Computed values

- Mn3PtO (P-4m2), +1.6% uniaxial strain along [110], other dimensions held: r2SCAN meta-GGA net magnetic moment μ 0.00 Bohr magnetons per atom
- TiFe<sub>2</sub>Co<sub>2</sub>Ni<sub>7</sub> (P-4m2), at the lattice parameters of MnFe<sub>2</sub>Co<sub>2</sub>Ni<sub>7</sub>: DFT-LDA net magnetic moment μ 0.85 Bohr magnetons per atom
- MnFePd2 (Pmmm): r2SCAN meta-GGA net magnetic moment μ 0.00 Bohr magnetons per atom
- PdReSe<sub>4</sub> (P3m1), pressurized to 1.5 GPa: rev-vdW-DF2 net magnetic moment μ 0.16 Bohr magnetons per atom
- CrZrCN (P4/mmm), at the lattice parameters of VZrCN: DFT-LDA net magnetic moment μ 0.57 Bohr magnetons per atom
- TlCoAlF<sub>6</sub> (P321): PBE+U net magnetic moment μ 0.33 Bohr magnetons per atom
- MnAu (Pm-3m), +1% [001] uniaxial strain, lateral dimensions fixed: DFT-LDA net magnetic moment μ 0.00 Bohr magnetons per atom
- ordered Ba<sub>0.5</sub>Ca<sub>0.5</sub>RuO<sub>3</sub> (I-42m), at the lattice parameters of SrCaRu<sub>2</sub>O<sub>6</sub>: HSE06 hybrid DFT net magnetic moment μ 0.40 Bohr magnetons per atom